| compound | case | method | remark | result |
|---|---|---|---|---|
| aqueous reaction Si(NH2)3-NHSiH3 + H2F3⁻ (Si–N scission, SiN_x cluster model) | 3 further explicit waters, etchant at 1 mol/L, associative path | r²SCAN-D4/SMD//B3LYP-D4 | this method missed its lab check; probably overstates the barrier, as another protonated group would leave first; ωB97M-V's Si-N barriers are far below those from measured etch rates | Gibbs energy of activation at 25 °C taken as the largest increase from the reactants or any preceding minimum 34.6 kJ mol⁻¹; log10 of the Eyring rate constant per bond (s⁻¹) at 25 °C and 1 M etchant 6.7 |
| rupture of the SiF-Si backbond by HF2⁻ in an aqueous medium at a dimer of Si(100) modeled as a Si9 cage with H termination | 3 further explicit waters, etchant at 1 mol/L, an alternative to the lowest path found, associative path | r²SCAN-D4/SMD//B3LYP-D4 | this method missed its lab check; rough, as a constrained structure stands in for a saddle | Gibbs energy of activation at 25 °C taken as the largest increase from the reactants or any preceding minimum 60.9 kJ mol⁻¹ |
| aqueous cleavage of the Sn-O bond of Sn(OH)3-OZn(OH)(H2O)2 (a cluster model of an oxide of In, Ga, Zn or Sn, such as IGZO or ITO) by H2O2 (keeping its O-O bond) | 3 further explicit waters, etchant at 1 mol/L, a path on which the metal first binds the new group | LC-ωPBE-D3(BJ)/SMD//B3LYP-D4 | this method missed its lab check; another path, with a much lower barrier, may be taken instead; the metal has fewer neighbors than in many solids, so may react far more easily than its film; the metal may hold too few waters; ωB97M-V's barriers on metals are below measured ones; forms with a further bridge, which can be much lower, were left out | Gibbs energy of activation at 25 °C taken as the largest increase from the reactants or any preceding minimum 54.5 kJ mol⁻¹; log10 of the Eyring rate constant per bond (s⁻¹) at 25 °C and 1 M etchant 3.2 |
| aqueous-phase hydrolysis of the Ga-O linkage by H3O⁺ in the Ga(OH)F(H2O)-OGa(OH)2(H2O) cluster representing Ga2O3 | 3 further explicit waters, etchant at 1 mol/L, hydrolysis | LC-ωPBE-D3(BJ)/SMD//B3LYP-D4 | this method missed its lab check; the metal has fewer neighbors than in many solids, so may react far more easily than its film; the metal may hold too few waters; ωB97M-V's barriers on metals are below measured ones; forms with a further bridge, which can be much lower, were left out | Gibbs energy of activation at 25 °C taken as the largest increase from the reactants or any preceding minimum 35.9 kJ mol⁻¹; log10 of the Eyring rate constant per bond (s⁻¹) at 25 °C and 1 M etchant 6.5 |
| aqueous cleavage of the Ge-O bond of GeF3-OSiH3 (a cluster model of SiGe's oxide) by H2O2 (keeping its O-O bond) | 3 further explicit waters, etchant at 1 mol/L, associative path | r²SCAN-D4/SMD//B3LYP-D4 | this method missed its lab check | free energy of activation ΔG_act (25 °C, max. rise from reactants or any prior minimum, even off-path) 45.9 kJ mol⁻¹; log10 of the Eyring rate constant per bond (s⁻¹) at 25 °C and 1 M etchant 4.8 |
| hydrolysis of the Ge–Sn bond in the GeSn cluster model GeH3-SnH3 by H2O in aqueous solution | 3 further explicit waters, in pure water, direct path with no adduct | PBE0-D3(BJ)/SMD//B3LYP-D4 | this method missed its lab check | Gibbs energy of activation at 25 °C taken as the largest increase from the reactants or any preceding minimum 135.4 kJ mol⁻¹; lg(k/s⁻¹) per bond from Eyring theory in pure H2O at 25 °C -10.9 |
| the aqueous cleavage of the Ge-Te bond of GeH2(OH)-TeGeH3 (a cluster model of GeTe) by OH⁻ | 3 further explicit waters, etchant at 1 mol/L, an alternative to the lowest path found, associative path | r²SCAN-D4/SMD//B3LYP-D4 | this method missed its lab check | Gibbs energy of activation at 25 °C taken as the largest increase from the reactants or any preceding minimum 42.7 kJ mol⁻¹ |
| breaking of the germanium–germanium bond in GeH(SiH3)2-GeH3 (a molecular model of SiGe) by the HF2⁻ ion in water | 3 further explicit waters, etchant at 1 mol/L, direct path with no adduct | r²SCAN-D4/SMD//B3LYP-D4 | this method missed its lab check; ωB97M-V's barriers for Ge and SiGe are far above those from measured etch rates | Gibbs energy of activation at 25 °C taken as the largest increase from the reactants or any preceding minimum 169.2 kJ mol⁻¹; log10 of the Eyring rate constant per bond (s⁻¹) at 25 °C and 1 M etchant -16.8 |